{"compound": "rhombohedral CsNaCl2", "space_group": "R-3m", "method": "PBE", "lowest optical phonon frequency at Γ (imaginary shown as negative) [1/cm]": 67.84, "average electronic part of the relative permittivity": 2.511}
{"compound": "monoclinic Al4N3P", "space_group": "Pm", "method": "PET-MAD-S 1.6 (machine-learned potential)", "lowest optical phonon frequency at Γ (imaginary shown as negative) [1/cm]": 181.8}
{"compound": "CdBe4SSe4", "space_group": "Imm2", "method": "PET-OMat-S (machine-learned potential)", "lowest optical phonon frequency at Γ (imaginary shown as negative) [1/cm]": 53.96}
{"compound": "wurtzite aluminum antimonide", "system": "-1.5% uniaxial strain along [0001]", "method": "PET-OMat-S (machine-learned potential)", "lowest optical phonon frequency at Γ (imaginary shown as negative) [1/cm]": 47.63}
{"compound": "tetragonal CuTl5Se8", "space_group": "P-42m", "method": "LDA", "lowest optical phonon frequency at Γ (imaginary shown as negative) [1/cm]": 26.53}
{"compound": "tetragonal ZrTaSi2", "space_group": "P4/mmm", "method": "PET-OMat-S (machine-learned potential)", "lowest optical phonon frequency at Γ (imaginary shown as negative) [1/cm]": 48.06}
{"compound": "trigonal SiGe", "space_group": "P3m1", "system": "at 3 GPa", "method": "GFN1-xTB (tight binding)", "lowest optical phonon frequency at Γ (imaginary shown as negative) [1/cm]": 51.94}
{"compound": "Ga4P3Sb", "space_group": "R3m", "method": "PBEsol", "lowest optical phonon frequency at Γ (imaginary shown as negative) [1/cm]": 43.25}
{"compound": "monoclinic Ag2In2Si", "space_group": "Cm", "method": "PET-OMAD-S (machine-learned potential)", "lowest optical phonon frequency at Γ (imaginary shown as negative) [1/cm]": 58.64}
{"compound": "rhombohedral copper antimony diselenide (CuSbSe2)", "space_group": "R-3m", "method": "PBEsol", "lowest optical phonon frequency at Γ (imaginary shown as negative) [1/cm]": 45.97}
{"compound": "orthorhombic SnGeO4", "space_group": "Cmmm", "system": "+2.4% uniaxial strain along [010]", "method": "PET-OMat-S (machine-learned potential)", "lowest optical phonon frequency at Γ (imaginary shown as negative) [1/cm]": 70.28}
{"compound": "molybdenum diselenide (MoSe2)", "system": "two-dimensional (2D) nanosheet", "method": "PET-MAD-S 1.6+D3(BJ) (machine-learned potential)", "lowest optical phonon frequency at Γ (imaginary shown as negative) [1/cm]": 159.7}
{"compound": "monoclinic BiNbI8", "space_group": "C2/m", "method": "PET-OMat-S+D3(BJ) (machine-learned potential)", "lowest optical phonon frequency at Γ (imaginary shown as negative) [1/cm]": 22.86}
{"compound": "O3-NaScO2", "system": "+3% biaxial strain in the (0001) plane", "method": "PBEsol", "lowest optical phonon frequency at Γ (imaginary shown as negative) [1/cm]": 155.1, "average electronic part of the relative permittivity": 3.910, "n∞ (orientational average)": 1.977, "ne − no": -0.304}
{"compound": "hexagonal NiCuAl2", "space_group": "P-6m2", "method": "PET-OMat-S (machine-learned potential)", "lowest optical phonon frequency at Γ (imaginary shown as negative) [1/cm]": 121.4}
{"compound": "rhombohedral Ta4B3", "space_group": "R3m", "method": "PET-OMAD-S (machine-learned potential)", "lowest optical phonon frequency at Γ (imaginary shown as negative) [1/cm]": 74.93}
{"compound": "tetragonal WCo7", "space_group": "P4/mmm", "method": "SevenNet-l3i5 (machine-learned potential)", "lowest optical phonon frequency at Γ (imaginary shown as negative) [1/cm]": 81.55}
{"compound": "monoclinic sodium hydroxide", "system": "+1.5% biaxial strain in the (010) plane", "method": "PBEsol", "lowest optical phonon frequency at Γ (imaginary shown as negative) [1/cm]": -346.6, "average electronic part of the relative permittivity": 2.426, "n∞ (orientational average)": 1.558, "lab value": "unstrained NaOH (orthorhombic, Cmcm): refractive index 1.47 (at 589 nm, middle principal value)"}
{"compound": "cubic La3ScBr3", "space_group": "Pm-3m", "method": "PET-OMat-S (machine-learned potential)", "lowest optical phonon frequency at Γ (imaginary shown as negative) [1/cm]": 18.62}
{"compound": "tetragonal NiCu2", "space_group": "I4/mmm", "system": "+0.8% biaxial strain in the (001) plane", "method": "PBE", "lowest optical phonon frequency at Γ (imaginary shown as negative) [1/cm]": 157.2}
{"compound": "rhombohedral barium titanate", "space_group": "R3m", "method": "PBEsol", "lowest optical phonon frequency at Γ (imaginary shown as negative) [1/cm]": 171.2, "average electronic part of the relative permittivity": 5.975, "n∞ (orientational average)": 2.444, "ne − no": -0.101, "lab value": "BaTiO3 (P4mm): electronic permittivity 5.8 (from n squared), refractive index 2.365 (at 546 nm); BaTiO3 (phase not stated): size of the birefringence 0.061 (single crystal, at 546 nm, melt-grown, ferroelectric phase)"}
{"compound": "monoclinic Ti4S5TeSe2", "space_group": "Cm", "method": "PET-OMat-S (machine-learned potential)", "lowest optical phonon frequency at Γ (imaginary shown as negative) [1/cm]": 74.76}
{"compound": "α-nickel(II) sulfide", "system": "-2.4% biaxial strain in the (0001) plane", "method": "PET-OMat-S (machine-learned potential)", "lowest optical phonon frequency at Γ (imaginary shown as negative) [1/cm]": 124.4}
{"compound": "trigonal CdHgZnTe3", "space_group": "P3m1", "system": "-1.2% biaxial strain in the (0001) plane", "method": "Stillinger-Weber (force field)", "lowest optical phonon frequency at Γ (imaginary shown as negative) [1/cm]": 35.58}
{"compound": "orthorhombic W2MoO9", "space_group": "Cmmm", "method": "PET-OMat-S (machine-learned potential)", "lowest optical phonon frequency at Γ (imaginary shown as negative) [1/cm]": -323.8}
{"compound": "trigonal Zn2SSe", "space_group": "P3m1", "system": "-1.5% uniaxial strain along [11-20]", "method": "Stillinger-Weber (force field)", "lowest optical phonon frequency at Γ (imaginary shown as negative) [1/cm]": 97.54}
{"compound": "cubic calcium sulfate (CaSO4)", "space_group": "F-43m", "system": "+1% uniaxial strain along [001], other dimensions held", "method": "PBEsol", "remark": "doubtful: differences from other cells or methods may come from unequal k-meshes, smearings or other settings", "lowest optical phonon frequency at Γ (imaginary shown as negative) [1/cm]": 18.56}
{"compound": "lonsdaleite (carbon)", "space_group": "P63/mmc", "method": "PET-OMAD-S (machine-learned potential)", "lowest optical phonon frequency at Γ (imaginary shown as negative) [1/cm]": 497.4}
{"compound": "GeSi2", "space_group": "C2/m", "method": "PBEsol", "lowest optical phonon frequency at Γ (imaginary shown as negative) [1/cm]": 96.78}
{"compound": "hexagonal TaNbN2", "space_group": "P-6m2", "method": "PBEsol", "lowest optical phonon frequency at Γ (imaginary shown as negative) [1/cm]": 149.8}
{"compound": "trigonal Cs2PdC2", "space_group": "P-3m1", "system": "at 2 GPa", "method": "PBE", "lowest optical phonon frequency at Γ (imaginary shown as negative) [1/cm]": 29.48}
{"compound": "SnSb2Te4", "system": "two-dimensional (2D) nanosheet", "method": "PBE", "lowest optical phonon frequency at Γ (imaginary shown as negative) [1/cm]": 31.48}